Computed values

crystal  symmetry  case  method  remark  isotropic hf interaction constant a of ⁶⁹Ga [MHz]  Ga-69 dipolar hyperfine constant A_dip (A∥ = A_iso + 2A_dip) [MHz]
wurtzite gallium nitride  P6₃mc, no. 186  defect pair of a germanium substitutional on gallium and a manganese substitutional on gallium (GeGa–MnGa), charge 0, spin 5/2, about C1 symmetry, nucleus: Ga with 4 N at 1.91 to 1.96 Å, 3.18 Å from the atom with the most spin, the higher in isotropic coupling's size of 2 such  PBEsol on HSE06 geometries  the isotropic part lacks core polarization  11.9  0.69
zinc-blende gallium arsenide  -  platinum substitutional on gallium (PtGa), charge 0, spin 3/2, about Td symmetry, nucleus: Ga with 4 As at 2.45 to 2.46 Å, 8.01 Å from the atom with the most spin, mean of 12 alike  DFT-HSE06  the ground state is unsure; the isotropic part lacks core polarization  5.27  0.61
monoclinic gallium oxide  -  defect pair of a sulfur substitutional on oxygen and a zinc substitutional on gallium (SO–ZnGa), charge 0, spin 1/2, on the Ga site with 4 O at a mean 1.84 Å and the O site with 3 Ga at a mean 1.91 Å, about Cs symmetry, nucleus: Ga with 5 O at 1.94 to 2.12 Å and 1 S at 2.32 Å, 2.32 Å from the atom with the most spin, mean of 2 alike  PBEsol on HSE06 geometries  this charge is never the stable one; the isotropic part lacks core polarization  -45.5  -0.54
zinc-blende GaP  F-43m  Mg on Ga's site next to a vacancy of P, charge -1, spin 1/2, about Cs symmetry, nucleus: Ga with 4 P at 2.36 to 2.37 Å, 3.98 Å from the atom with the most spin  DFT-HSE06  the isotropic part lacks core polarization  78.8  3.78